Formula, System, Functional, Remark, Reactant adsorption energy (negative if bound) [eV], Reaction energy with both reactants and products at infinite separation [eV], "Product-complex energy relative to the separated reactants (products adsorbed, not yet desorbed) [eV]", Desorption energy E_des (gaseous product) [eV]
Si(110)-H surface, "reaction AsH3(g) + H* → AsH2* + H2(g) (exchange with a surface group; the two bonds swap partners) at a surface Si atom, surface supercell of 1.25 nm²", RPBE//r2SCAN+rVV10, not checked against measurements, 0.08, -0.03, -0.01, -0.02
low-cristobalite SiO2(101) with 4.9 single silanol groups per square nanometre, "reaction O-MoCl4* + GeH4 → O-MoHCl3* + GeH3Cl (ligand swap with a co-reactant; following O-H* + MoCl5 → O-MoCl4* + HCl; the grafted Mo is bonded to one O of the surface), surface supercell of 1.63 nm²", rev-vdW-DF2//r2SCAN+rVV10, not checked against measurements, -0.11, 0.43, -0.11, 0.53